Calculated properties

zinc-blende GaAs [F-43m], As on Ga's site next to O on As's site, charge 0, spin 1/2, about C3v symmetry, nucleus: As with 3 As at 2.49 Å, part of the defect and with the most spin; HSE06 (remark: this charge is never the stable one; the cell is far too small for this state; the isotropic part lacks core polarization; in a test radical the isotropic part was over 25% off the all-electron value); smallest-magnitude principal value of the ⁷⁵As hyperfine tensor: 674 MHz; intermediate-magnitude principal value of the ⁷⁵As hyperfine tensor: 674 MHz; ⁷⁵As hyperfine principal component A_zz (largest in magnitude): 727 MHz